formula	symmetry	case	method	remark	result
rutile SnO2	P42/mnm	Al on Sn's site next to Nb on Sn's site, charge +1, spin 1/2, about Cs symmetry, nucleus: Sn with 6 O at 2.05 to 2.10 Å, 4.63 Å from the atom with the most spin, mean of 2 alike	PBEsol on HSE06 geometries	-	net spin on the atom (in its Voronoi cell) -0.001 electrons
reaction NH₃* + Cl* → NH₂* + HCl* on Si-terminated Mo₅Si₃(110)	-	-	rev-vdW-DF2	-	N-H distance in the transition state (breaking bond) 1.43 Å; H-Cl distance in the transition state (forming bond) 1.50 Å; magnitude of the transition state's imaginary frequency (rigid slab) 740 cm-1; net Bader charge on the adsorbate in the transition state -0.53 e; zero-point correction to the forward barrier -0.18 eV
cluster of 6 rhenium atoms on an octahedrally coordinated (1T) PtSe₂ monolayer	-	unreacted adsorbed state	rev-vdW-DF2	the same calculation in r2SCAN+rVV10 missed its lab check; rests on an intact structure that is metastable against reacting with the surface	energy of the heaped or upright form less the flat-lying form -3.42 eV
m-ZrO₂	-	Pd-for-Zr substitution (Pd_Zr), charge +1, spin 1/2, about C1 symmetry, nucleus: O with 3 Zr at 2.03 to 2.18 Å, 2.99 Å from the atom with the most spin	HSE06	a lower, rearranged state exists	isotropic ¹⁷O hyperfine coupling a -3.45 MHz; axial ¹⁷O hyperfine coupling b (A∥ = a + 2b) -3.96 MHz; quadrupole coupling eQVzz/h of ¹⁷O -1.04 MHz; field-gradient asymmetry η 0.66; net spin on the atom (in its Voronoi cell) 0.021 electrons; net s spin on the atom (in its PAW sphere) 0.001 electrons
SiH₂Cl₂ on Ni/Si-terminated NiSi(111) + 1.9 dmap/nm² precoverage	-	1.54 nm² cell, dmap: 1-dimethylamino-2-propoxide	rev-vdW-DF2	this method missed its lab check on clean surfaces; an adsorbed state may be short-lived; only a state on top of the layer, and a chemisorbed one may have been missed; the layer has a lower arrangement that the search missed	adsorption energy (negative if bound) -0.32 eV
α-Al₂O₃(0001) with mixed termination after chlorination, 5.1 terminal Cl and 5.1 bridging OH per square nanometre	-	surface Al atom (bonded to 3 O, H and Cl; 1.9 Å below the adsorbate-free surface's top heavy atom) beside the adsorbed product of the step O-H* + SiH2(NEt2)2 → O-SiH2(NEt2)* + HNEt2, at a coverage of 0.73/nm²	PBEsol ΔSCF on r2SCAN+rVV10 geometries	its lab check passed, but had no case like this; its calibration, in a metal, may not carry over; the product may have lower forms	core-level Al 2p3/2 binding energy (from the vacuum level of the adsorbate-free surface, calibrated to one measured line) 81.08 eV
bare Al(111) slab	-	C atom (bonded to 3 H and C; one of 2 alike) of intact adsorbed iPrOH, at a coverage of 0.91/nm²	r2SCAN on r2SCAN+rVV10 geometries	the hole is probably overscreened in this small cell; a charge-transfer final state, so the main line may lie higher	Bader charge of C (with the core hole, counting its charge) -1.13 e; adsorbate's gain of Bader electrons with the core hole (which overstates the charge transfer) 0.49
m-HfO₂	-	complex formed by a S-for-O substitution and a Ca-for-Hf substitution (S_O–Ca_Hf), O site (3 × Hf, 2.04–2.14 Å), q = -2	r2SCAN	such values missed their lab check	initial-state O 1s binding-energy shift from the perfect crystal (one atom 2.3 Å from the defect's centre, the 3rd highest in value of 3 sorts there) -0.90 eV; initial-state O 1s binding-energy shift from the perfect crystal (one atom 2.3 Å from the defect's centre, the 2nd highest in value of 3 sorts there) -0.83 eV; initial-state O 1s binding-energy shift from the perfect crystal (one atom 2.3 Å from the defect's centre, the highest in value of 3 sorts there) -0.75 eV; initial-state O 1s binding-energy shift from the perfect crystal (one atom 2.7 Å from the defect's centre) -0.95 eV; initial-state O 1s binding-energy shift from the perfect crystal (one atom 3.0 Å from the defect's centre) -0.54 eV; initial-state O 1s binding-energy shift from the perfect crystal (one atom 3.4 Å from the defect's centre, the lower in value of 2 sorts there) -0.78 eV
O interstitial near the SiO₂/4H-SiC(112̄0) interface	-	1.7 Å into the 4H-SiC from interface 2, bonded to 3 Si at charge +2, bonded to 1 C + 1 Si at charge -2	HSE06	one site in one model; a metastable level; includes a wider rearrangement of the stack; the defect moves or rebonds away from this site; not converged with the cell's size; this method missed its lab check	transition level above valence band of 4H-SiC (+2/+1) 1.47 eV; transition level below conduction band of 4H-SiC (+2/+1) 1.67 eV; transition level above valence band of amorphous SiO2 (+2/+1) 3.58 eV; transition level below conduction band of amorphous SiO2 (+2/+1) 3.89 eV
a parallel bilayer of CdCl2 on ZrSe2 in AbC AbC stacking	-	sites lettered from the bottom, anions in capitals, strained to a common lattice	optB86b-vdW	not checked against measurements; sensitive to the choice of valence shells	interlayer spacing between the facing atomic planes 3.023 Å
amorphous In-Ga-Zn oxide (In:Ga:Zn = 1:3:6)	-	Zn atom (bonded to 5 O; 2.70 Å from the defect) at interstitial H (charge -1; as a hydroxyl; nearest metals Zn at 2.6 Å, Zn at 2.6 Å, Zn at 2.6 Å, Ga at 2.7 Å and Zn at 2.7 Å)	HSE06 on r2SCAN geometries	such values missed their lab check; a learned potential made the glass; metals trap two of the electrons, and in HSE06 such forms are almost never as stable as charge +1; includes a lasting rearrangement of the glass	quadrupole coupling C_Q of ⁶⁷Zn -14.4 MHz
Si	-	complex formed by a vanadium interstitial defect and substitutional Au, charge +2, spin 1, about C2v symmetry, nucleus: Si with 4 Si at 2.35 to 2.42 Å and 1 V at 2.77 Å, 2.77 Å from the atom with the most spin, mean of 4 alike	HSE06	the isotropic part lacks core polarization	principal ²⁹Si hyperfine value (smallest in size) 2.01 MHz; principal ²⁹Si hyperfine value (middle in size) 3.55 MHz; principal ²⁹Si hyperfine value (largest in size) -9.54 MHz
reaction TaH2(NH3)Cp2* → TaH2(NH2)Cp2* + H* on N-terminated ε-TaN(10-11)	-	-	optB88-vdW//rev-vdW-DF2	the same calculation in rev-vdW-DF2 missed its lab check; an adsorbate's ring lies on the surface, and has nearly left its metal; the saddle is mainly another motion than the bond's breaking	activation barrier from the adsorbed reactant 1.46 eV
clean GaN(101̄0)	-	C atom (in C8H13Pt; bonded to 3 H and C) of reacted Pt(MeCp)Me3 (split into C8H13Pt (on Ga and N) and CH3 (on Ga)), at a coverage of 1.01/nm²	r2SCAN ΔSCF on r2SCAN+rVV10 geometries	its lab check passed, but had no case like this; other products may be lower	core-level C 1s binding energy (from the vacuum level of the adsorbate-free surface, calibrated to one measured line) 290.22 eV
Si-C bond-breaking step in the aqueous etch of Si(OH)₂F-CH₃ (cluster model of an organosilicate low-k dielectric) by water aided by ethylenediamine	-	microsolvated by 3 extra waters, 1 mol/L etchant, associative route	ωB97M-V/SMD//B3LYP-D4	this method missed its lab check	electronic energy of the reactant complex relative to the separated reactants -60.2 kJ/mol; electronic energy of the first transition state relative to the separated reactants (Si-O forms and 2 H transfers) -15.0 kJ/mol; electronic energy of the intermediate relative to the separated reactants (adduct) -44.4 kJ/mol; electronic energy of the second transition state relative to the separated reactants (Si-C breaks and 2 H transfers) 74.0 kJ/mol; electronic energy of the product complex relative to the separated reactants -143.3 kJ/mol
4H-SiC	-	complex formed by a Sc-for-Si substitution and a Sc-for-Si substitution (Sc_Si–Sc_Si), on two quasi-cubic Si lattice sites, total spin moment 1 μB in the -1 charge state and 0 μB in the -2 charge state	HISS + one-dimensional multiphonon theory with HSE06 coupling	the pair isn't bound at some charges; from an extrapolated curve; other routes probably dominate; such values missed their lab check badly, and real capture can be far faster	direct multiphonon capture cross-section at 300 K (hole capture at charge -2) 8.8e-17 cm²
H₃O⁺-assisted Si–O bond scission by HF in the gallium silicate cluster SiF₃-OGa(OH)₂(H₂O) in water	-	extra explicit H2O: 3, etchant: 1 mol/L, preassociated, mechanism: associative	PBE0-D3(BJ)/SMD//B3LYP-D4	this method missed its lab check; includes the metal's uptake of water; the metal may hold too few waters; forms with a further bridge, which can be much lower, were left out	Gibbs energy of the third intermediate relative to the separated reactants (adduct, 25 °C) -47.8 kJ/mol; Gibbs energy of the fourth transition state relative to the separated reactants (Si-O breaks, 25 °C) -7.4 kJ/mol; Gibbs energy of the product complex relative to the separated reactants (25 °C) -29.0 kJ/mol
substrate-free Hf₀.₅Zr₀.₅O₂ film with a thickness of 6 cation layers, cut parallel to the (100) plane of the polar Pca21 crystal	-	polar along c, alternating Hf/Zr cation planes, lateral lattice relaxed (areas as cut), bare surfaces named after the polarization direction as cut	r2SCAN+rVV10	not checked against measurements; the film left that phase as it relaxed, and what it became depends on the search	higher principal in-plane strain from the bulk's lattice (positive if tensile) 8.37 %
α-cristobalite SiO₂(101) with 4.9 NH₂ per 100 Å²	-	etch step (*O)2SiF2 + HCl(g) → (*O)SiClF2 + *OH (HCl breaking the Si-O back bond; once the site has reacted with 1 HF), in-plane cell area of 1.63 nm²	HSE06-D3(BJ)//r2SCAN+rVV10 with a ωB97M-V cluster correction	not checked against measurements; the surface is metastable, as it has a lower form	reaction energy (from the separated reactants to the product) 0.55 eV
H₂O₂* on Ir(111) at an EtCp precoverage of 1.9 nm⁻²	-	A = 1.61 nm²	r2SCAN+rVV10//rev-vdW-DF2	the same calculation in rev-vdW-DF2 missed its lab check on clean surfaces	adsorption energy (negative if bound) -0.89 eV
interstitial H in amorphous In-W-Zn oxide (In:W:Zn = 3:1:2)	-	mean over sites	HSE06	a learned potential made the glass; not checked against measurements	lowest single-hop barrier (charge +1, the proton moves to another O) 0.73 eV; lowest single-hop barrier (charge -1, from H on metal to a hydroxyl) 0.98 eV
amorphous Ga-Zn oxide (Ga:Zn = 1:1)	-	O atom (of a hydroxyl; neighbours Ga at 1.88 Å (which has 4 O), Zn at 1.99 Å (4 O); H at 0.985 Å; 0.99 Å from the defect) at interstitial H (charge -1; as a hydroxyl; nearest metals Zn at 2.4 Å, Ga at 2.5 Å, Ga at 2.6 Å, Zn at 2.6 Å and Ga at 2.9 Å)	LAK ΔSCF on r2SCAN geometries	a learned potential made the glass; metals trap two of the electrons; without the cell's charged background, about 0.2 eV higher per unit of positive charge	core-level O 1s binding-energy shift (relative to its element's mean in the defect-free film) 1.12 eV
gaseous LiH	-	name: lithium hydride	binary-encounter-Bethe (BEB) theory on Hartree-Fock orbitals with an ωB97M-V threshold	this method missed its lab check	peak total electron-impact ionization cross section 3.46 Å²
a bilayer of WSiGeN4 (N-Si-N-W-N-Ge-N from the bottom) with its upper layer shifted 7/12 of the cell's long diagonal from AbBcBbA AcCbCcA stacking	-	sites lettered from the bottom, anions in capitals, AbBcBbA BaAcAaB is at 1/3	r2SCAN+rVV10	not checked against measurements	energy relative to AbBcBbA BaAcAaB stacking 45.64 meV per unit cell; interlayer spacing between the facing atomic planes 3.049 Å; electrostatic potential step (vacuum above minus below) -989.3 mV
In-Zn-O in the amorphous phase (In:Zn at. ratio 1:2)	-	Zn atom (bonded to 4 O; 2.72 Å from the defect) at an O vacancy holding one H (charge +1; as H on metal; the missing O was bonded to 3 Zn; nearest metals Zn at 1.7 Å, Zn at 1.8 Å, Zn at 2.7 Å, Zn at 2.9 Å and Zn at 3.2 Å)	r2SCAN	not checked against measurements; a learned potential made the glass; without the cell's charged background, about 0.2 eV higher per unit of positive charge; with the core hole its sign may differ	initial-state Zn 1s binding-energy shift (relative to its element's mean in the defect-free film) 0.29 eV; initial-state Zn 1s binding-energy shift (relative to the same atom without the defect) 0.20 eV
CaO:Mg (rock salt, 4 Mg_Ca in 16 f.u.)	-	one quasi-random structure, cell and atomic positions fully optimized	HSE06 on r2SCAN+rVV10 geometries	not checked against measurements	energy relative to 0.75 rock-salt CaO + 0.25 rock-salt MgO 155.8 meV per formula unit
bare Rh(111) slab	-	C atom (in a molecule with no bond to the surface; bonded to 3 H and C; one of 3 alike) of intact adsorbed GaEt3, at a coverage of 1.01/nm²	r2SCAN on r2SCAN+rVV10 geometries	at best metastable, as a reacted form is lower; a charge-transfer final state, so the main line may lie higher	Bader charge of C (with the core hole, counting its charge) -1.08 e; adsorbate's gain of Bader electrons with the core hole (which overstates the charge transfer) 0.41
ZrN	#225	randomly placed S atoms on N sites, 2.9 defects per 100 lattice sites, i.e. 6% of the N sublattice	PBEsol	-	shortest distance from S to the nearest S 3.06 Å; shortest distance from S to the nearest N 3.13 Å; shortest distance from S to the nearest Zr 2.39 Å; shortest distance from N to the nearest N 3.10 Å; shortest distance from N to the nearest Zr 2.14 Å; shortest distance from Zr to the nearest Zr 2.96 Å
Os	#194	Co on Os's site at the I2 stacking fault on (0001)	PBEsol on r2SCAN geometries	not checked against measurements; the reference site may not be converged; this method finds another magnetic state	segregation energy (on the site nearest the fault plane, negative if bound) -0.098 eV
amorphous InGaZnO₄ with 6.9 OH/nm²	-	band of the O-H stretch of hydrogen-bonded OH bonded to Mo (one mode per cell) at the reacting site after the step O-MoO2Cl* + H2O → O-MoO2(OH)* + HCl (earlier: MoO2Cl2 binds at O-H and loses Cl as HCl), simulation cell of 1.2 nm²	r2SCAN+rVV10	one small patch, and a learned potential made the glass; the product may have lower forms	mean length of the stretching bonds 1.079 Å; Cartesian force constant between the bond's two atoms (along the bond) 12.2 eV/Å²; hydrogen-bond length from H to O 1.37 Å
reaction Ru(chd)(CO)3* → Ru(cyclo[CH2CHCHCHCHCH])(CO)3* + H* on Al-terminated RuAl(100) precovered with 6.2 CH3 per nm²	-	1.61 nm² cell, chd: 1,3-cyclohexadiene	r2SCAN+rVV10//rev-vdW-DF2	the same calculation in rev-vdW-DF2 missed its lab check on clean surfaces' barriers; the barrier may be too high, as the path starts above the reactants' lowest state; it binds differently on the clean surface	energy of the transition state less that on the clean surface, both relative to the gas 1.90 eV
Nb diffusion along the Σ13 symmetric tilt grain boundary of bcc Mo with boundary plane (431) and tilt axis [1̄11]	-	-	r2SCAN	this method missed its lab check	segregation energy from its most stable site in bulk Mo (negative if bound) -0.30 eV